* RuNiNaF6 (space group No. 12): HSE06 maximum magnitude of the atomic-sphere moment μ(Ni) 1.76 μ_B, maximum magnitude of the atomic-sphere moment μ(Ru) 0.65 μ_B
* Cu2TlTeCl8 (space group No. 2): HSE06 maximum magnitude of the atomic-sphere moment μ(Cu) 0.34 μ_B, maximum magnitude of the atomic-sphere moment μ(Cl) 0.11 μ_B